Crystal, Space group, Case, Method, Remark, Result
wet-etch reaction in which aqueous HF2⁻ breaks the Si-Si bond of silicon modeled as a Si(OH)3-SiH3 cluster, -, "no further explicit waters, etchant at 1 mol/L, associative path", DLPNO-CCSD(T)/CBS//B3LYP-D4 plus ωB97M-V/SMD solvation, "this method missed its lab check; B3LYP-D4 and ωB97M-V disagree, so the saddle may be misplaced; with so few waters the separated reactants lie too high, so the etchant seems too reactive", "Gibbs free energy of activation ΔG‡ at 25 °C for the greatest climb from the reactants or any previously reached minimum 40.8 kJ/mol; log10 k (Eyring, per bond, k in s⁻¹, 25 °C, 1 M etchant) 5.6"
the gas-phase dissociative electron attachment e⁻ + HfCl3 → HfCl2 + Cl⁻, -, -, B2GP-PLYP-D3(BJ)//ωB97X-D3(BJ), not checked against measurements; spin-contaminated, "Eth (thermochemical, 0 K) 1.70 eV"
α-quartz GeO2, P3121, interstitial B, DD-RSH-CAM, a lower state may be missing; not converged with the cell's size; the host's gap may be too wide; this method missed its lab check, (3+/+) transition level above the valence band 3.89 eV; (3+/+) transition level below the conduction band 4.76 eV; (+/-) transition level above the valence band 6.90 eV; (+/-) transition level below the conduction band 1.76 eV
hydroxylated (-111) face of monoclinic-phase HfO2 bearing 2.3 terminal and 2.3 bridging OH groups per square nanometer, -, "C atom (bonded to 3 H and C; one of 2 alike) of intact adsorbed acetylacetone (enol), adsorbate coverage of 0.76 per nm²", r2SCAN ΔSCF on r2SCAN+rVV10 geometries, "not checked against measurements; at best metastable, as a reacted form is lower; a bond of the surface opens", "ΔEB(C 1s) relative to C bound to 3 H and C (non-H neighbor at 1.49 Å) in the free Hacac molecule -1.56 eV; initial-state part of the C 1s shift (relative to C bonded to 3 H and C in gaseous Hacac, 1.49 Å from its heavy neighbour) -0.39 eV; final-state (screening) part of the C 1s shift (relative to C bonded to 3 H and C in gaseous Hacac, 1.49 Å from its heavy neighbour) -1.17 eV"
transfer of hfac from adsorbed Ir(hfac)(CO) to the Ir(111) surface to leave adsorbed Ir(CO), -, hfac: hexafluoroacetylacetonate, rev-vdW-DF2, this method missed its lab check; DFT didn't follow the whole path, "intrinsic activation energy of the surface step, from the adsorbed reactant 0.68 eV"
Ti3Al, P63/mmc, "antisite disorder, long-range order parameter 0.75, where 1 is ordered and 0 random, atoms at rest, averaged over directions", LDA + Kubo-Greenwood on PBEsol geometries, "not checked against measurements; unreliable and perhaps mostly an artifact, as the method gives even the perfect crystal a sizable resistivity; the host has few or slow carriers, so it may be off severalfold", residual resistivity ρ0 183 μΩ-cm
amorphous InGaZnO4 (cooled at 3 K/ps), -, "Zn atom (bonded to 4 O; 2.56 Å from the defect) at an O vacancy holding two H (charge +2; as one H on metal and a hydroxyl; the missing O was bonded to 2 In, 1 Ga and 1 Zn; nearest metals Ga at 1.9 Å, Zn at 2.1 Å, In at 2.3 Å, In at 2.5 Å and Zn at 3.3 Å)", LAK on r2SCAN geometries, such values missed their lab check; a learned potential made the glass, zinc-67 quadrupolar coupling C_Q 9.6 MHz
Ru(PhEt) adsorbed on Ru(10-15), -, PhEt: ethylbenzene, optB88-vdW//rev-vdW-DF2, the same calculation in rev-vdW-DF2 missed its lab check, "formation energy with Ru(s), CH4(g) and H2(g) as reference states 5.05 eV"